DFT results

Calculations on iodine incorporated substitutionally at one lattice site 3.4 Å into ferromagnetic nickel from its (100) surface with rev-vdW-DF2 yield a height of the iodine atom over the uppermost atoms of the pristine surface of -3.39 Å, an off-site relaxation distance of iodine of 0.06 Å, a r(I–nearest Ni) of 2.53 Å, a q_Bader(I) of 0.10 e, a Δm of the slab of -2.6 μB and a largest atomic displacement in the host lattice of 0.19 Å.